crystal, theory, length of the newly formed Pt–H bond in the first product [angstrom], BO_Mayer(Pt–H) of the new bond in product 1, Hirshfeld partial charge on the Pt atom of the first product [e], d(H–C) of the new bond in the second product [angstrom], Mayer bond order (MBO) of the newly formed H–C bond in the second product
the gas-phase protolysis PtH2(MeCp)(CH3) + H2 → PtH3(MeCp) + CH4, ωB97X-D3(BJ), 1.55, 0.88, 0.25, 1.10, 1.00